Simulation summary

compound; symmetry; functional; result
AgSb2As; No. 99; r2SCAN, for the best-conducting or the mean polarisation; energy of the first plasmon for the polarisation of highest conductivity or averaged over polarisations 15.49 eV
Mg2InSbN4; I-42m; HSE06; "computed smallest valence-to-conduction band separation at the same k-point 2.14 eV; computed E_gap with SO coupling 2.13 eV"
CaPbTi2O6 (calcium lead titanium oxide); No. 31; r2SCANh; V/N 11.7 A^3/atom
LiSn4; P-6m2; G₀W₀@r2SCAN; "G0W0 electron lifetime at 2 eV 10.5 fs; G0W0 electron inelastic scattering length at 2 eV 14.8 nm; G0W0 electron inelastic scattering length at 5 eV 2.7 nm; hot-hole lifetime at 2 eV (G0W0) 6.9 fs; inelastic mean free path (IMFP) of 2 eV holes from G₀W₀ 6.4 nm"
intermetallic NiCuAl3; No. 63; r2SCAN; net spin moment 0.00 μB per atom
Y2HfO5 (yttrium hafnium oxide); No. 63; r2SCAN; bulk elastic modulus 153 GPa
La3Sb5Te12; No. 160; optB86b-vdW; formation energy -0.60 eV per atom
HgTi2O5 (mercury titanium oxide); No. 2; r2SCANh; computed electronic band gap 4.40 eV